compound, system, method, remark, result
adsorbate-free AlAs(110), "reaction Ga(C2H5)3(g) → Ga(C2H5)2* + C2H5* (dissociative adsorption; Ga(C2H5)2 goes to the As atom and C2H5 to the Al atom) at two bonded surface atoms (bare Al and bare As), 1.36 nm² cell", ωB97M-V//r²SCAN+rVV10, r2SCAN+rVV10 missed its lab check on barriers; a lower path may exist, "activation barrier relative to the adsorbed state 0.22 eV; apparent barrier referenced to separated reactants -1.35 eV; backward reaction barrier 0.66 eV; overall reaction barrier, maximum energy rise from any state to a subsequent state 0.22 eV"
4H-CSi, "complex of a Si-on-C antisite defect and H in an interstitial position (Si_C–H_i), on the hexagonal site of C, net spin 0 μB at charge +1 and 1 μB at charge 0, in a metastable form at charge +1", DD-r²SCAN, one charge is never the lowest (negative U); one vibration describes it poorly; from an extrapolated curve; such values missed their lab check, "S (q = 0, from the q = +1 geometry) 16"